DFT results

C12H36Cl12O6S6Tc3 [P-1, triclinic], at 3 GPa by DD-RSH-CAM → calculated energy band gap 4.97 eV